Compound  Space group  System  Method  Remark  Result  experiment
NV⁻ in (+0.1, +0.1, 0)%-strained diamond with a back-site Si impurity and ¹³C and ²⁹Si isotope fractions of 0.5% and 6% respectively  -  -  Ours   (PBE, 216 sites) and PyCCE  -  isotropic ¹³C hyperfine coupling constant A$_{iso}$ at C1 129 MHz; nuclear memory count per defect centre 0.228; Ramsey dephasing time 3.81 µs; Hahn-echo coherence time T$_{2}$ 1.93 ms  -
CoTeI  Pmmn  -  r²SCAN+rVV10  -  volume 26.2 Å^3/atom  -
Ce$_{3}$ThN$_{4}$  Pm$\bar{3}$m  -  r²SCAN  -  density 8.80 g/cm^3; energy relative to competing phases -8 meV/atom; cohesion energy 6.35 eV per atom; DOS at E$_{F}$ 0.54 per eV per atom  -
AlB2  P6/mmm  (0001) surface  RPBE  -  adsorption energy of atomic chlorine at the GGA-RPBE level -1.43 eV; ΔE_OH* (RPBE) -1.29 eV; E$_{ads}$(Cl) − E$_{ads}$(OH) (RPBE) -0.14 eV  -
Si: silicon with 1 C and 3 O added, and 1 Si removed, structure 5d5290  -  -  Ours   (PBEsol)  -  net change in energy since the start 0.03 eV  -
La$_{2}$SF$_{4}$  R$\bar{3}$m  -  r²SCAN  -  density 5.65 g/cm^3; cohesion energy 6.11 eV per atom  -
WZ-BP layer (thickness d = 20 µm, doping N = 2 × 10¹⁵ cm⁻³)  -  -  PBEsol  -  ΔE vs. binaries 7.2 meV/atom  -
Ca(NH2)2  I41/amd  -  r²SCAN+rVV10  -  density 1.78 g/cm^3; energy relative to competing phases -81 meV/atom; cohesion energy 3.73 eV per atom  density 1.73 g/cm³
LaYCu4  P6/mmm  -  r²SCAN  -  ΔE$_{f}$ -0.21 eV per atom  -
rock-salt SnAs  -  -  PBE  -  volume 24.4 Å^3/atom  -
PrPt  Pnma  -  r²SCAN  -  ΔE$_{f}$ -1.23 eV per atom  PrPt (Cmcm): formation enthalpy -206.9 kJ/mol, or -1.072 eV/atom (298 K, high temperature calorimetry)
Y2Pd6H  Fm-3m  -  r²SCAN  -  computed bandgap energy 0.00 eV  -
Ni$_{3}$Pb$_{2}$As$_{2}$  P$\bar{3}$m1  -  r²SCAN  -  ΔE$_{f}$ -0.15 eV per atom  -
LaPt$_{2}$Si$_{2}$  P4/nmm  (201) surface plane  r²SCAN  -  γ$_{surf}$ 1.36 J/m^2  -
WS$_{2}$ (dopant: Ta, doping density: 10^20.55/cm³, growth: 1100 °C at anion share 0.3)  -  -  Ours   (r²SCAN)  in holes, at the solubility limit  log10 of the doping limit in cm⁻³ 20.82  -
tetragonal CsPb$_{2}$Cl$_{5}$  -  -  r²SCAN  -  optical dielectric constant calculated with r2SCAN 3.79  -
Sn in Al40Ga4In4N48  -  -  VASP (PBEsol, Makov-Payne)  -  ε(+/−) depth 0.00101 eV; effective correlation energy U 0.0903 eV  -
NaBaPt  F-43m  -  PBE  -  maximum magnetic moment on an individual atom 0.03 μB; magnetization 0.04 T; magnitude of the spin polarization at the Fermi level 4 %; energy of the lowest non-ferromagnetic order relative to the ferromagnetic state 1 meV per magnetic atom  -
CaHgO2  R-3m  -  r²SCAN+rVV10  -  maximum eigenvalue of the hole effective-mass tensor 2.33 m₀; energy separation between the highest and second-highest valence bands at the VBM k-point 0.00 eV; smallest vertical gap to the next band up among states near the conduction band edge 2.27 eV; minimum VB1–VB2 splitting over states near the VBM 0.00 eV; energy separation between the CBM and the opposite-spin conduction band edge 0.00 eV; abs(E$_{v}$↑ − E$_{v}$↓) 0.00 eV  -
Ba$_{2}$PdPt$_{2}$  Cmce  -  r²SCAN  -  ΔE$_{f}$ -0.83 eV per atom  -
EuPb$_{2}$As$_{2}$  P$\bar{3}$m1  -  PBE  -  volume 31.3 Å^3/atom  -
Mn$_{3}$Ni$_{4}$Sb$_{3}$  Imm2  -  r²SCAN  -  maximum magnetic moment on an individual atom 3.91 μB; magnetization 0.92 T; magnitude of the spin polarization at the Fermi level 6 %; energy of the lowest non-ferromagnetic order relative to the ferromagnetic state 100 meV per magnetic atom  -
YPd3B  Pm-3m  (100) surface  r²SCAN+rVV10  -  γ$_{surf}$ 1.53 J/m^2  -
LaYTe$_{3}$  Pnma  (201) surface plane  r²SCAN+rVV10  -  γ$_{surf}$ 0.73 J/m^2  -